Computed values

[r2SCAN+U] CrP2O7 in P21, No. 4, neutral V(P), 2a site (0.39, 0.32, 0.0), P-rich conditions: defect formation enthalpy ΔH_f = 9.89 eV
[r²SCAN] Ca3Ga3TaSi2O14 in P321, No. 150, neutral V(Si), Si-rich growth conditions: defect formation enthalpy ΔH_f = 12.17 eV
[r²SCAN] BaAu3Ge in P4/nmm, No. 129, neutral V(Ba), Ba-rich growth conditions: defect formation enthalpy ΔH_f = 3.42 eV
[r²SCAN] Y5Ge3C in P63/mcm, neutral Y vacancy, site 4d at 1/3 2/3 0, Y-rich (remark: Another defect let the crystal relax to a form that is 5 meV per atom lower, so the crystal may be unstable, though in a metal so small a gain may come from the sampling of k-points): defect formation enthalpy ΔH_f = 1.95 eV
[r²SCAN] Ga7AlO12 in P-1, No. 2, neutral V(O), 2i site at (0.12, 0.88, 0.62), O-rich conditions: defect formation enthalpy ΔH_f = 4.29 eV
[r²SCAN] Ta4Ni2N in Fd-3m, No. 227, neutral V(Ni), Ni-rich growth conditions: defect formation enthalpy ΔH_f = 1.94 eV
[r²SCAN] NbO(PO4) in Pna21, neutral O vacancy, site 4a at 0.12 0.34 0.71, O-rich: defect formation enthalpy ΔH_f = 4.63 eV
[r²SCAN] Ti3P-type Nb3Si in P42/n, neutral Nb vacancy, site 8g at 0.1 0.23 0.02, Nb-rich: defect formation enthalpy ΔH_f = 3.24 eV
[r2SCAN+U] Sr6YMn(BO3)6 in P-1, No. 2, neutral V(O), 2i site at (0.43, 0.23, 0.5), O-rich conditions: defect formation enthalpy ΔH_f = 3.71 eV
[r²SCAN] ZrMnP in Pnma, neutral Mn vacancy, Mn-rich: defect formation enthalpy ΔH_f = 1.27 eV
[r2SCAN+rVV10] wurtzite MgSe, neutral V(Mg), Mg-rich growth conditions: defect formation enthalpy ΔH_f = 5.76 eV
[r²SCAN] Al4C2SeS in I-4, No. 82, neutral V(Se), Se-rich growth conditions: defect formation enthalpy ΔH_f = 4.12 eV
[r²SCAN] Cu4O(PO4)2 in P-1, No. 2, neutral V(Cu), 2i site at (0.39, 0.61, 0.76), Cu-rich conditions: defect formation enthalpy ΔH_f = 3.03 eV
[r²SCAN] YSc4Al5 in P4/mmm, No. 123, neutral V(Sc), 2g position, fractional coordinates 0, 0, 0.21, Sc-rich chemical potential: defect formation enthalpy ΔH_f = 1.24 eV
[r²SCAN] CePtGe in Pmmn, No. 59, neutral V(Pt), lattice site 4e, (x, y, z) = (0.25, 0.6, 0.92), at the Pt-rich chemical potential: defect formation enthalpy ΔH_f = 2.30 eV
[r2SCAN+rVV10] NbOBr2 in C2, No. 5, neutral V(O), O-rich growth conditions: defect formation enthalpy ΔH_f = 5.39 eV
[r²SCAN] Ga4As3N in P-43m, No. 215, neutral V(Ga), Ga-rich growth conditions: defect formation enthalpy ΔH_f = 2.69 eV
[r²SCAN] Nb5Si3 in P63/mcm, No. 193, neutral V(Nb), Wyckoff position 4d (1/3, 2/3, 0), Nb-rich conditions: defect formation enthalpy ΔH_f = 2.46 eV
[r²SCAN] Sc12Fe6Sn in Im-3, No. 204, neutral V(Fe), Fe-rich growth conditions: defect formation enthalpy ΔH_f = -0.20 eV
[r²SCAN] MnPd2 in Pnma, No. 62, neutral V(Mn), Mn-rich growth conditions: defect formation enthalpy ΔH_f = 2.67 eV
[r²SCAN] LiN3 in C2/m, No. 12, neutral V(N), 4i site at (0.38, 0, 0.26), N-rich conditions: defect formation enthalpy ΔH_f = 0.63 eV
[r2SCAN+rVV10] LuNb6Cl18 in R-3, neutral Nb vacancy, Nb-rich: defect formation enthalpy ΔH_f = 4.64 eV
[r²SCAN] Ni3S4 in Fd-3m, No. 227, neutral V(S), S-rich growth conditions: defect formation enthalpy ΔH_f = 1.57 eV
[r²SCAN] lacunar spinel GaNb4S8, neutral V(S), lattice site 16e, (x, y, z) = (0.13, 0.13, 0.13), at the S-rich chemical potential: defect formation enthalpy ΔH_f = 3.04 eV
[r2SCAN+rVV10] Ba2CaSnSe4 in P2/m, No. 10, neutral V(Se), Wyckoff 2n, x = 0.27, y = 0.5, z = 0.25, selenium-rich growth: defect formation enthalpy ΔH_f = 3.75 eV
[r²SCAN] Zr3CoRu2 in P4/mmm, No. 123, neutral V(Ru), Ru-rich growth conditions: defect formation enthalpy ΔH_f = 2.22 eV
[r²SCAN] Mg4HgS5 in R3m, neutral S vacancy, site 3a at 0 0 0.95, S-rich: defect formation enthalpy ΔH_f = 1.44 eV
[r²SCAN] Sc3Mn2Ga9 in Immm, No. 71, neutral V(Sc), 4i site at (0, 0, 0.3), Sc-rich conditions: defect formation enthalpy ΔH_f = 2.32 eV
[r2SCAN+rVV10] Ba5CrN5 in C2/m, No. 12, neutral V(Cr), Cr-rich growth conditions: defect formation enthalpy ΔH_f = 5.87 eV
[r²SCAN] Heusler Ni2TiGa in Fm-3m, No. 225, neutral V(Ti), Ti-rich growth conditions: defect formation enthalpy ΔH_f = 1.93 eV
[r2SCAN+rVV10] MgHg2Cd2Se5 in I-4m2, No. 119, neutral V(Se), Se-rich chemical potential, lattice site 2c, frac. coords. [0, 0.5, 0.25]: defect formation enthalpy ΔH_f = 1.52 eV
[r2SCAN+rVV10] 2H-WS2, neutral V(W), W-rich growth conditions: defect formation enthalpy ΔH_f = 6.69 eV